Calculated properties

At the MVS level, the (110) surface of B2 ZrCo [Pm-3m] (13.3 Å film) (remark: not the ground state) shows an electronic density of states near the Fermi level (within about 0.2 eV) of 0.639 states/eV per atom, a spin polarisation of the electronic states near the Fermi level of 34.16 % and a maximum spin magnetic moment on a single atom of 1.469 μB.

At the r2SCAN+SOC level, the (100) surface of TiAgAl2 [I-4m2] (5.8 Å film) shows an electronic density of states near the Fermi level (within about 0.2 eV) of 0.903 states/eV per atom.

According to hybrid DFT (HSE06), the Nb<sub>3</sub>B<sub>2</sub>(101) surface [#127] (4.3 Å slab) has an electronic density of states near the Fermi level (within about 0.2 eV) of 0.453 states/eV per atom.

At the optB88-vdW level, the Pt<sub>2</sub>Au(110) surface [#139] (9.9 Å slab) shows an electronic density of states near the Fermi level (within about 0.2 eV) of 1.359 states/eV per atom.

According to hybrid DFT (HSE06), a (100) slab of V<sub>6</sub>Mo (film thickness ~9 Å, {332}-oriented with respect to the parent cubic axes) has an electronic density of states near the Fermi level (within about 0.2 eV) of 0.793 states/eV per atom.

According to DFT-PBEsol, the (110) surface of ZrW4Mo5 [P4/mmm] (8.9 Å film) has an electronic density of states near the Fermi level (within about 0.2 eV) of 0.777 states/eV per atom.

According to hybrid DFT (HSE06), the (100) surface of HfZr2Ga2 [P4/mbm] (3.6 Å film) has an electronic density of states near the Fermi level (within about 0.2 eV) of 1.419 states/eV per atom.

At the optB88-vdW level, the (11-20) surface of TiWN2 [P3m1] (6.1 Å film) shows an electronic density of states near the Fermi level (within about 0.2 eV) of 0.530 states/eV per atom.

According to optB88-vdW, the (100) surface of Nb3Si2 [P4/mbm] (10.1 Å film) has an electronic density of states near the Fermi level (within about 0.2 eV) of 0.730 states/eV per atom.

At the HISS+SOC level, a (010) slab of Ca<sub>2</sub>PdAu (thickness t ≈ 9 Å (ordered-cell indices), Pt substitution at the outermost Au sites) shows an electronic density of states near the Fermi level (within about 0.2 eV) of 0.278 states/eV per atom.

At the r2SCAN+SOC level, the Zr<sub>4</sub>RuRh(101) surface [#123] (9.4 Å slab) shows an electronic density of states near the Fermi level (within about 0.2 eV) of 0.799 states/eV per atom.

According to BEEF-vdW, the MgScGa(001) surface [#62] (12.4 Å slab) has an electronic density of states near the Fermi level (within about 0.2 eV) of 0.884 states/eV per atom.